Simulation summary

- elementary step *SiH3N(C(CH3)(NCH3))(CH3) → *SiH2N(C(CH3)(NCH3))(CH3) + *H over CoSi2(111) (Si-terminated): rev-vdW-DF2 (remark: the saddle is mainly another motion than the bond's breaking) transition-state Si–H bond length for the bond being broken 1.53 Å, modulus of the imaginary harmonic frequency of the transition structure on a rigid slab 115 cm⁻¹, total net Bader charge of the adsorbed species in the TS geometry -0.34 e, ZPVE correction to the forward barrier height -0.02 eV